{"compound": "Mg₂CdSnSe₄", "space_group": "Fmmm", "method": "HSE06 hybrid DFT", "density of states within about 0.4 eV of the Fermi level [states/eV per atom]": 0.053}